Simulation summary

## gaseous HfCl(NH3), name: amminechlorohafnium
binary-encounter-Bethe (BEB) theory on Hartree-Fock orbitals with an ωB97M-V threshold results
remark: not checked against measurements; its ionization threshold is unsure; Hartree-Fock's electronic state may differ from DFT's
total electron ionization cross section at 50 eV: 12.8 Å²
total electron ionization cross section at 70 eV: 12.7 Å²
total electron ionization cross section at 100 eV: 11.8 Å²
total electron ionization cross section at 200 eV: 8.91 Å²
total electron ionization cross section at 500 eV: 5.05 Å²
total electron ionization cross section at 1000 eV: 3.02 Å²

## gaseous W(CO)3(PH3), name: tricarbonyl(phosphine)tungsten
binary-encounter-Bethe (BEB) theory on Hartree-Fock orbitals with an ωB97M-V threshold results
remark: not checked against measurements; Hartree-Fock's electronic state may differ from DFT's
total electron ionization cross section at 50 eV: 17.5 Å²
total electron ionization cross section at 70 eV: 18.6 Å²
total electron ionization cross section at 100 eV: 18.3 Å²
total electron ionization cross section at 200 eV: 14.8 Å²
total electron ionization cross section at 500 eV: 8.84 Å²
total electron ionization cross section at 1000 eV: 5.41 Å²

## gaseous Fe(CO)3, name: tricarbonyliron
binary-encounter-Bethe (BEB) theory on Hartree-Fock orbitals with an ωB97M-V threshold results
remark: not checked against measurements; Hartree-Fock's electronic state may differ from DFT's
total electron ionization cross section at 50 eV: 8.91 Å²
total electron ionization cross section at 70 eV: 10.1 Å²
total electron ionization cross section at 100 eV: 10.5 Å²
total electron ionization cross section at 200 eV: 9.31 Å²
total electron ionization cross section at 500 eV: 6.04 Å²
total electron ionization cross section at 1000 eV: 3.82 Å²

## gaseous In(EtCp)Me2, name: (ethylcyclopentadienyl)dimethylindium
binary-encounter-Bethe (BEB) theory on Hartree-Fock orbitals with an ωB97M-V threshold results
remark: not checked against measurements
total electron ionization cross section at 50 eV: 24.9 Å²
total electron ionization cross section at 70 eV: 26.4 Å²
total electron ionization cross section at 100 eV: 25.6 Å²
total electron ionization cross section at 200 eV: 20.4 Å²
total electron ionization cross section at 500 eV: 12.0 Å²
total electron ionization cross section at 1000 eV: 7.33 Å²